* SrPbSb2O4Cl2 (Amm2): DFT-PBEsol formation enthalpy -1.8 eV per atom
* ordered HgS<sub>0.4</sub>Se<sub>0.2</sub>Te<sub>0.4</sub> (C2/m): DFT-HSE06 formation enthalpy -0.1 eV per atom
* ZrTeS<sub>4</sub> (C2/m): DFT (LDA) formation enthalpy -0.9 eV per atom
* YCuIn (P6<sub>3</sub>/mmc): DFT-r2SCAN formation enthalpy -0.5 eV per atom
* CaCd<sub>2</sub>ZnTe<sub>4</sub> (R3m): BEEF-vdW formation enthalpy -0.7 eV per atom
* AgLiCdSiS<sub>4</sub> (I-4): AM05 (remark: doubtful: it includes the strain energy of another functional's geometry) formation enthalpy -0.7 eV per atom
* MgIn<sub>2</sub>SiO<sub>6</sub> (R-3): SCAN+rVV10 formation enthalpy -2.4 eV per atom
* TaCoAl (Imma): GAM formation enthalpy -0.3 eV per atom
* Cd<sub>3</sub>Zn<sub>3</sub>S<sub>2</sub>Te<sub>4</sub> (P3m1): DFT-r2SCAN formation enthalpy -0.6 eV per atom
* NbAl<sub>5</sub> (R-3c): MS1 formation enthalpy -0.3 eV per atom
* ZrPt2S2Te4 (P3m1): optB88-vdW formation enthalpy -0.5 eV per atom
* W<sub>2</sub>Ir<sub>3</sub>Zn (P4/mmm): MS2 formation enthalpy -0.3 eV per atom